Computed values

* ordered Hf0.5Zr0.5Ir2Zn (space group P4/mmm), neutral Hf on the Zr site (Hf_Zr), cell size N_atoms = 32: HSE (remark: doubtful) electronic density of states near the Fermi level (within about 0.4 eV) 0.086 states/eV per atom
* Ta3Nb2VC6 (space group C2/m), (010) facet, 4.7 Å thick film: r²SCAN+SOC electronic density of states near the Fermi level (within about 0.2 eV) 0.543 states/eV per atom
* Fe4Co3PtNi2 (space group P4mm): MACE-MPA-0 (machine-learned potential) elastic stiffness coefficient c44 126.9 GPa, Hill-averaged Poisson ratio 0.343, longitudinal sound velocity vl (polycrystalline) 5.347 km s⁻¹, transverse wave speed cT in a polycrystalline solid 2.614 km s⁻¹, elastic-constant Debye temperature TD 381.2 K
* TiNi8 (space group I4/mmm): r²SCAN magnetic moment 0.4 μ_B/atom